First-principles data

crystal; space group; case; theory; remark; result; experimental value
MnB₂TiO₆; R3̄, #148; -; r2SCAN+rVV10; doubtful: it includes the strain energy of another functional's geometry; formation energy per atom -2.75 eV/atom; -
ReI3; P21/m; Mn substituting for Re (7-fold site), 1 in 6; LC-ωPBE; -; net spin magnetisation per cell 0.000 Bohr magnetons; -
CoMg₂Li₉O₃; P3̄m1, #164; -; PET-OMat-S (machine-learned potential); doubtful; energy relative to the composition-weighted average of Li₃MgO and Li₃CoO in their Pm3̄m forms 5.343 meV/atom; -
AuFr₅Br₄; I4/mmm, #139; -; PET-MAD-S 1.6 (machine-learned potential); without LO-TO splitting; highest-frequency Γ mode without LO–TO splitting 62 cm⁻¹; -
ZrTiO; P3m1, #156; -; hybrid DFT (HSE06); -; volume 13.9 A^3/atom; -
Al₂LaBaGe₂; P3̄m1, #164; Vac_Al⁰ defect, 54-atom supercell, referenced to the pure elements; DFT (r2SCAN); -; E_f 0.60 eV; -
(010) NiLa₂Sb surface; Pnma, #62; slab thickness = 6.7 Å; hybrid DFT (HSE06); -; work function φ 3.14 eV; -
BiTe2; C2/m; sheet, 3 layers; rVV10; -; valence band maximum below the vacuum level 4.65 eV; -
Pt; Fm-3m; (311) surface, 5.9 Å film; HSE12s; -; DOS near E_F (about ±0.2 eV) 0.653 states/eV per atom; -
TaPtZn2; P4mm; -; r2SCAN+rVV10; -; DOS near E_F (about ±0.4 eV) 0.323 states/eV per atom; -
InTi₂N; R3̄m, #166; Sn_In defect, 1 in every 7 substituted; PET-OMat-S (machine-learned potential); -; ΔE_sub -0.01 eV; -
NiCeB₄; I4/mmm, #139; Ba_Ce defect (21-fold site), 1 in every 4 substituted; PET-OMat-S (machine-learned potential); -; ΔE_sub 3.36 eV; -
Ti₆Hf₂C₅; Cm, #8; -; hybrid DFT (HSE06); -; DOS near E_F (about ±0.4 eV) 0.344 states/eV per atom; -
CrCu7; Fm-3m; V substituting for Cr, 1 in 4; SevenNet-0 (machine-learned potential); -; ΔE_sub -0.33 eV; -
Sc₆YN₇; Immm, #71; As_N defect (site 4 of 4), 1 in every 14 substituted; DFT (r2SCAN); -; "a 3.273 angstrom; unit-cell edge length b 4.642 angstrom; unit-cell parameter c 23.02 angstrom; ⟨d⟩ from the doped site to its 6 NNs 2.489 angstrom; ΔV_atom/V_atom 5.282 %"; -
CdAg₂P₂S₆; -; P_S⁰ defect in a sheet, 33 atoms/cell; hybrid DFT (HSE06); doubtful; valence band maximum below the vacuum level 6.25 eV; -
AgS₂TaO₇; Cmcm, #63; -; HSE12; -; theoretical band-gap energy 4.12 eV; -
Ga₃In₃P₅As; P3m1, #156; Vac_P⁰ defect (site 4 of 5), 36 atoms/cell; DFT (r2SCAN); -; "average nearest-neighbor outward relaxation at the defect site -0.239 angstrom; maximum host-atom displacement 0.374 angstrom"; -
Fe₄TaHf; F4̄3m, #216; -; PBEsol+DMFT; -; "largest local d moment surviving at long times in the paramagnet 0.872 Bohr magnetons; maximum instantaneous local moment of a d shell 2.003 Bohr magnetons"; -
Ba₂In₄GeSn₃; P4̄m2, #115; Vac_In⁰ defect (site 3 of 3), 30-atom supercell, referenced to the pure elements; PET-OMat-S (machine-learned potential); -; E_f 0.32 eV; -
(010) brookite TiO₂ surface; Pbca, #61; slab thickness = 13.8 Å; hybrid DFT (HSE06); -; valence band maximum below the vacuum level 8.90 eV; TiO2 (anatase, I41/amd): ionisation energy 7.3 eV (valence band maximum relative to vacuum)
(112̄0) Al₂B₃P₄As surface; R3m, #160; slab thickness = 6.9 Å; DFT (LDA); doubtful: it includes the strain energy of another functional's geometry; specific surface energy 1.02 J/m2; -
MgCu2SiS3Se; Cm; O substituting for S (site 1 of 2), 1 in 15; hybrid DFT (HSE06); -; "a 5.439 angstrom; unit-cell edge length b 5.442 angstrom; unit-cell parameter c 6.550 angstrom; ⟨d⟩ from the doped site to its 4 NNs 2.434 angstrom; ΔV_atom/V_atom -0.073 %"; -
Al₃InP₃Sb; R3m, #160; -; PET-OMAD-S (machine-learned potential); -; "c44 28.56 GPa; Poisson's ratio from the Hill-averaged bulk and shear moduli 0.299; H_V (empirical estimate) 4.771 GPa; isotropic aggregate V_P 5.526 km s⁻¹; shear sound speed (polycrystalline) 2.959 km s⁻¹; Debye temperature (elastic) 343.0 K"; -
V2MoFe; Fm-3m; Mn substituting for Fe, 1 in 8; r2SCAN+rVV10; -; ΔE_sub -0.30 eV; -
PdRhHf₄; Cmmm, #65; -; PET-MAD-S 1.6 (machine-learned potential); -; volume 18.9 A^3/atom; -
TiFe2Ir; F-43m; neutral Ir-on-Fe antisite (next to 4 Fe and 4 Ir), 32-atom cell; EV93; -; "DOS near E_F (about ±0.4 eV) 0.555 states/eV per atom; spin polarization ratio near the Fermi energy -20.99 %; net spin magnetisation per cell 37.39 Bohr magnetons; largest local spin magnetic moment μ_spin 2.909 Bohr magnetons"; -
NbZrHfS₆; P312, #149; 2D slab, 4-layer; r2SCAN+D3(BJ); -; cleaving energy 0.41 J/m2; -
Y3PO3; P-1; neutral P vacancy, 28-atom cell; DSH; doubtful; "net spin magnetisation per cell 0.500 Bohr magnetons; largest local spin magnetic moment μ_spin 0.027 Bohr magnetons"; -
Rh₃MnCa₂; R3̄m, #166; Rh_Mn⁰ defect, 36 atoms/cell; DFT (r2SCAN); -; "DOS near E_F (about ±0.4 eV) 0.662 states/eV per atom; spin polarization ratio near the Fermi energy 0.68 %; net spin magnetisation per cell 3.772 Bohr magnetons; largest local spin magnetic moment μ_spin 3.657 Bohr magnetons"; -
Al₆Fe₄Cr; Immm, #71; -; DFT (r2SCAN); -; "DOS near E_F (about ±0.4 eV) 0.632 states/eV per atom; spin polarization ratio near the Fermi energy -41.54 %; largest local spin magnetic moment μ_spin 3.025 Bohr magnetons"; -
TiRhPtAu; I-4m2; Li substituting for Au, 1 in 8; MACE-MPA-0 (machine-learned potential); -; ΔE_sub -0.31 eV; -